- In₄RhCa (space group Pmma), Pb at the In position (next to 2 Ca, 8 In and 2 Rh), on 1 of 16 sublattice sites: DFT-PBEsol (remark: doubtful) substitution energy 0.44 eV
- Zn₃Hf₃N (space group Fd3̄m), Ga at the Zn position (12-fold site), on 1 of 12 sublattice sites: DFT-r2SCAN substitution energy -0.33 eV
- ordered Mg₀.₅Hg₀.₅S (space group I4̄2d), Cl at the S position, on 1 of 16 sublattice sites: DFT-r2SCAN substitution energy 0.18 eV
- Ag₃ScCa₂ (space group P4/mmm), Cd at the Ag position (14-fold site), on 1 of 12 sublattice sites: PET-OMat-S (machine-learned potential) substitution energy 0.13 eV
- tetragonal CaSi₂, Ba at the Ca position, on 1 of 10 sublattice sites: PET-MAD-S 1.6 (machine-learned potential) substitution energy 0.27 eV
- SrMn2Sb2 (space group P-3m1), Te substituting for Sb, 1 in 12: DFT-HSE06 (remark: doubtful: it includes the strain energy of another functional's geometry) substitution energy 0.01 eV
- HfBi₂CaO₆ (space group R3), Sb at the Bi position (site 2 of 2), on 1 of 6 sublattice sites: DFT-HSE06 substitution energy -0.10 eV
- As2Te3 (space group P-1), Si substituting for As, 1 in 14: r²SCAN+D3(BJ) (remark: doubtful) substitution energy 0.29 eV
- In₄Au₃ (space group I4̄3d), Hg at the Au position, on 1 of 12 sublattice sites: PET-OMAD-S (machine-learned potential) substitution energy 0.23 eV
- ordered InP₀.₅Sb₀.₅ (space group P1̄), As at the P position (6-fold site), on 1 of 9 sublattice sites: DFT-r2SCAN substitution energy -0.18 eV
- MoSi2-type AlAu₂ (space group I4/mmm), Fe at the Al position, on 1 of 9 sublattice sites: DFT-r2SCAN substitution energy 0.99 eV
- SnAl₅Ba₅ (space group P6̄m2), Cd at the Sn position, on 1 of 4 sublattice sites: OFR2 (remark: doubtful: it includes the strain energy of another functional's geometry) substitution energy 1.69 eV